Calculated properties

Task: estimate the r2SCAN result for EuSi7N10 in Pc.
Answer: calculated direct band gap 1.74 eV

Q: What does HSE06 give for Ca2ErUO6 in R3 (remark: 4f levels left out)?
A: The calculated direct band gap is 4.06 eV.

Q: What does HSE06 give for Ni2Mn3W(PO4)6 in P1, triclinic?
A: The calculated direct band gap is 1.51 eV and the calculated fundamental gap including spin–orbit effects is 1.49 eV.

Task: estimate the GW (G0W0@r²SCAN) result for Al2CO in R-3m, rhombohedral.
Answer: calculated direct band gap 2.30 eV, quasiparticle renormalization factor Z at the VBM 0.79 and quasiparticle weight at the conduction band minimum 0.83

Task: estimate the HSE06 result for RbHoMgCl6 in P-31c, trigonal (remark: 4f levels left out).
Answer: calculated direct band gap 6.88 eV

Task: estimate the HSE06 result for BaBi(BF4)F6 in Pnma.
Answer: calculated direct band gap 4.91 eV, calculated fundamental gap including spin–orbit effects 4.95 eV and calculated direct gap E_g,dir with spin-orbit coupling included 4.95 eV

Q: What does HSE06 give for LaErPdTe3 in P21/m, monoclinic (remark: 4f levels left out)?
A: The calculated direct band gap is 0.25 eV.

Task: estimate the HSE06 result for Ag2Ta2(P2O7)3 in P63/m, hexagonal.
Answer: calculated direct band gap 3.44 eV, calculated fundamental gap including spin–orbit effects 3.24 eV and calculated direct gap E_g,dir with spin-orbit coupling included 3.24 eV

Q: What does HSE06 give for Mg5PaN5 in C2/m?
A: The calculated direct band gap is 0.74 eV, the calculated fundamental gap including spin–orbit effects is 0.50 eV and the calculated direct gap E_g,dir with spin-orbit coupling included is 0.50 eV.

Task: estimate the HSE06 result for clinobarylite (BaBe2Si2O7).
Answer: calculated direct band gap 7.98 eV and calculated fundamental gap including spin–orbit effects 7.64 eV

Task: estimate the r²SCAN+rVV10 result for RbPbIrCl6 in P-31c, trigonal.
Answer: calculated direct band gap 2.29 eV and calculated fundamental gap including spin–orbit effects 2.01 eV

Task: estimate the HSE06 result for Ra2MnNbO6 in I4/mmm, tetragonal.
Answer: calculated direct band gap 2.90 eV and calculated fundamental gap including spin–orbit effects 2.67 eV

Task: estimate the r²SCAN+rVV10 result for Tl2HoErSe4 in P2/m (remark: 4f levels left out).
Answer: calculated direct band gap 1.52 eV, calculated fundamental gap including spin–orbit effects 1.26 eV and calculated direct gap E_g,dir with spin-orbit coupling included 1.46 eV

Q: What does HSE06 give for ErMo(CN)8·4H2O in P4/nmm, tetragonal (remark: 4f levels left out)?
A: The calculated direct band gap is 2.40 eV.

Task: estimate the r²SCAN+rVV10 result for C4H14N16O2 in P-1, triclinic.
Answer: calculated direct band gap 3.57 eV

Task: estimate the HSE06 result for Th4Cm3O14 in C2/m, monoclinic.
Answer: calculated direct band gap 1.43 eV and calculated fundamental gap including spin–orbit effects 1.41 eV